Simulation summary

HexSH adsorbed on bare TiN(100), molecular adsorption, coverage 0.86 nm⁻²; vdW-DF2; shortest interfacial S-Ti bond, adsorbate S to substrate Ti: 2.82 Å